At the hybrid DFT (HSE06) level, ZnSb2Se (space group R3m) shows a ΔHf of -0.33 eV per atom. According to r2SCAN, for the best-conducting or the mean polarisation, Cu3BS4 (space group P-43m, no. 215) has a lowest plasmon energy (best-conducting or mean polarization) of 2.21 eV.